{"formula": "gaseous Hf(NCO)", "case": "name: (isocyanato)hafnium", "xc": "ωB97M-V//ωB97X-D3(BJ)", "Hf 5d share of the extra electron's orbital in the relaxed anion [%]": 88, "share of the extra electron's orbital in the relaxed anion that lies outside the free atoms' occupied shells [%]": 9, "root-mean-square radius of the extra electron's orbital in the relaxed anion [Å]": 1.8}
{"formula": "gaseous HfOCl2", "case": "name: dichlorooxohafnium", "xc": "ωB97M-V//ωB97X-D3(BJ)", "Hf 5d share of the extra electron's orbital in the relaxed anion [%]": 45, "Hf 6s share of the extra electron's orbital in the relaxed anion [%]": 42, "share of the extra electron's orbital in the relaxed anion that lies outside the free atoms' occupied shells [%]": 10, "root-mean-square radius of the extra electron's orbital in the relaxed anion [Å]": 1.9}
{"formula": "gaseous Hf(NCO)3", "case": "name: tris(isocyanato)hafnium", "xc": "ωB97M-V//ωB97X-D3(BJ)", "Hf 5d share of the extra electron's orbital in the relaxed anion [%]": 50, "Hf 6s share of the extra electron's orbital in the relaxed anion [%]": 44, "share of the extra electron's orbital in the relaxed anion that lies outside the free atoms' occupied shells [%]": 5, "root-mean-square radius of the extra electron's orbital in the relaxed anion [Å]": 2.0}
{"formula": "gaseous HfClBr", "case": "name: bromochlorohafnium", "xc": "ωB97M-V//ωB97X-D3(BJ)", "Hf 5d share of the extra electron's orbital in the relaxed anion [%]": 89, "Hf 6s share of the extra electron's orbital in the relaxed anion [%]": 4, "share of the extra electron's orbital in the relaxed anion that lies outside the free atoms' occupied shells [%]": 6, "root-mean-square radius of the extra electron's orbital in the relaxed anion [Å]": 1.5}
{"formula": "gaseous HfCp2Br2", "case": "name: dibromobis(cyclopentadienyl)hafnium", "xc": "ωB97M-V//ωB97X-D3(BJ)", "Hf 5d share of the extra electron's orbital in the relaxed anion [%]": 53, "C 2p share of the extra electron's orbital in the relaxed anion [%]": 24, "Br 4p share of the extra electron's orbital in the relaxed anion [%]": 11, "share of the extra electron's orbital in the relaxed anion that lies outside the free atoms' occupied shells [%]": 10, "root-mean-square radius of the extra electron's orbital in the relaxed anion [Å]": 2.1}
{"formula": "gaseous HfHCl", "case": "name: chlorohydridohafnium", "xc": "ωB97M-V//ωB97X-D3(BJ)", "Hf 5d share of the extra electron's orbital in the relaxed anion [%]": 90, "Hf 6s share of the extra electron's orbital in the relaxed anion [%]": 5, "share of the extra electron's orbital in the relaxed anion that lies outside the free atoms' occupied shells [%]": 5, "root-mean-square radius of the extra electron's orbital in the relaxed anion [Å]": 1.6}
{"formula": "gaseous HfCp(OH)", "case": "name: (cyclopentadienyl)(hydroxo)hafnium", "xc": "ωB97M-V//ωB97X-D3(BJ)", "Hf 5d share of the extra electron's orbital in the relaxed anion [%]": 76, "C 2p share of the extra electron's orbital in the relaxed anion [%]": 13, "Hf 6s share of the extra electron's orbital in the relaxed anion [%]": 7, "share of the extra electron's orbital in the relaxed anion that lies outside the free atoms' occupied shells [%]": 4, "root-mean-square radius of the extra electron's orbital in the relaxed anion [Å]": 1.9}